compound; symmetry; system; method; calculated band gap E_g [eV]
CaCoGe2Mn; No. 119; (001) plane strained biaxially by +0.5%; PBEsol+DMFT; 0.00